DFT results

PBE+U gives Ag4 Mn3 Ni1 O8 (space group #12) a net magnetic moment μ of 0.81 Bohr magnetons per atom. PET-OMAD-S (machine-learned potential) predicts that O4 Si1 Sn1 (space group #5) has an average volume per atom of 18.1 A^3/atom. rev-vdW-DF2 gives SnSb2Te4 (space group R-3m) (remark: doubtful: the gap is so narrow that the bands may be crossed or inverted) a computed direct gap E_g,dir of 0.090 eV. EAM (force field) gives Ta1 Ti1 (space group #164) an average volume per atom of 17.8 A^3/atom. revPBE gives B6 N5 Sb1 (space group #8) a computed energy band gap of 0.00 eV. RPBE gives Al1 In1 N2 (space group #8) (-3% axial strain in the [100] direction) a computed direct gap E_g,dir of 0.977 eV. When Al0.5In0.5N (alloy, wurtzite, P63mc) is measured, the optical gap is 2.56 eV (film, sputtered on sapphire, degenerate n-type 10^20-10^21 cm-3, Burstein-Moss shifted). RPBE gives Cs2PtH6 (space group Fm-3m) a direction-averaged optical dielectric constant of 2.752, a long-wavelength refractive index n_∞ averaged over polarisation directions of 1.659 and a birefringence Δn (n_e − n_o) of 0.000. r2SCAN+D3(BJ) predicts that Al3B5P8 (space group P3m1) has a heat of formation of -0.01 eV atom⁻¹. MACE-MPA-0 (machine-learned potential) gives Cd2InAl3O8 (space group Cm) an average volume per atom of 11.8 A^3/atom. EAM (force field) gives PdNiCuAg (space group Cm) a lowest Γ-point phonon frequency excluding acoustic modes (imaginary reported as negative) of 89.99 1/cm. PBEsol predicts that Hf1 O6 Sr2 Zr1 (space group #38) has an average volume per atom of 13.9 A^3/atom. LDA predicts that Ge2 O6 Sn1 Zr1 (space group #225) has an average volume per atom of 12.8 A^3/atom. GFN1-xTB (tight binding) gives Al3 Ga1 In2 P6 (space group #156) (remark: without LO-TO splitting) a highest optical phonon frequency at Γ of 396 1/cm. LDA predicts that Au4 Cu3 Pd1 Sn4 (space group #12) (-3.6% axial strain in the [001] direction) (remark: doubtful) has an elastic strain energy of 9.406 meV/atom. PBE gives an isolated sheet of Br4 Co1 Cr3 S4 (-1.2% uniaxial strain along the shortest lattice vector) a net magnetic moment μ of 0.75 Bohr magnetons per atom. r2SCAN+D3(BJ) gives trigonal selenium (space group #152) (+1% axial strain in the [112̄0] direction) a length of lattice vector c of 5.016 Å, a ρ of 4.836 g/cm3, a mean nearest-neighbour (NN) spacing of 2.383 Å, a distance from selenium to the closest atom in its first coordination shell of 2.383 Å, a longest Se bond length in the first coordination shell of 2.383 Å and an average transverse strain of -0.286 %. As measured, unstrained Se (metallic, P3121) has a density of 4.79 g/cm³ (298 K). As measured, unstrained Se (trigonal A8, P3121) has a = 4.364, c = 4.959 Å (298 K). PET-OMat-S+D3(BJ) (machine-learned potential) gives In2SSe2 (space group P-3m1) a heat of formation of -0.54 eV atom⁻¹. Stillinger-Weber (force field) gives Cd3 S3 Se1 Zn1 (space group #44) an average volume per atom of 24.2 A^3/atom. PET-OMat-S (machine-learned potential) gives Al2 As1 Sb1 (space group #115) an elastic constant C44 of 41.81 GPa, an isotropic Poisson ratio (VRH) of 0.260, an estimated Vickers hardness (empirical correlation) of 4.940 GPa, a speed of sound (longitudinal, polycrystalline) of 5.096 km/s, a transverse acoustic velocity v_T in polycrystalline form of 2.901 km/s and a Debye temperature Θ_D from the average sound velocity of 320.9 K. PET-OMat-S (machine-learned potential) predicts that L10 NiFe (space group #123) (biaxial ε_∥ = -0.5%, (001) plane) has an elastic strain energy of 0.382 meV/atom and an avg. in-plane stress (+ = tension) of -1.109 GPa. PBEsol predicts that AgNi3Al4 (space group P4/mmm) has a computed energy band gap of 0.00 eV. PBEsol gives Cd1 Se1 Sn2 Te2 (space group #156) a ρ of 6.732 g/cm3, a mean nearest-neighbour (NN) spacing of 3.002 Å, a lattice parameter a of 4.321 Å, a length of lattice vector c of 10.43 Å and an average nearest-neighbor distance at the 6-coordinate Cd site of 2.952 Å. AM05 gives Nb1 Pt1 Si2 (space group #47) a mean density of states in a window of roughly ±0.2 eV centred on E_F of 0.568 states/eV per atom and a Fermi velocity averaged over the Fermi surface of 5.013 10⁵ m/s. r2SCAN gives Al3 As1 P1 Sb1 (space group #156) an elastic constant C33 of 147.3 GPa, an elastic constant C44 of 36.18 GPa, an isotropic Poisson ratio (VRH) of 0.255, an estimated Vickers hardness (empirical correlation) of 6.277 GPa, a speed of sound (longitudinal, polycrystalline) of 5.975 km/s and a transverse acoustic velocity v_T in polycrystalline form of 3.426 km/s.